* FeCoRuGe [No. 160]: PBEsol+DMFT long-time d-shell moment in the paramagnet (maximum over sites) 2.652 μ_B, largest instantaneous d-shell moment m<sub>inst</sub> 2.834 μ_B